Q: What does DFT-r2SCAN give for Ru at the Σ13 (510)[001] symmetric tilt grain boundary in fcc Cu (substituting for Cu, 3.07 solute atoms per nm²) (remark: the functionals differ on the solute's moment)?
A: The magnetic moment of the Ru solute is 1.43 μ_B.